First-principles data

At the LDA level, ordered In₀.₈Ga₀.₂P [I4̄, no. 82] (-3% uniaxial deformation along [100]) shows an energy relative to the unstrained cell of 4.973 meV/atom and a uniaxial stress, positive in tension of -2.168 GPa.

According to r2SCAN, BaSnF6 [Fm-3m] (-0.8% biaxial strain in the (001) plane) has an energy relative to the unstrained cell of 1.166 meV/atom and a mean in-plane stress, positive in tension of -1.019 GPa.

At the AM05 level, InAlP2 [P-4m2] (+1% biaxial strain in the (001) plane) shows an energy relative to the unstrained cell of 1.438 meV/atom and a mean in-plane stress, positive in tension of 1.039 GPa.

According to r2SCAN, LaCoH₆ [R3̄m, no. 166] (-1% isotropic strain within the (0001) plane) has an energy relative to the unstrained cell of 0.949 meV/atom and a mean in-plane stress, positive in tension of -1.838 GPa.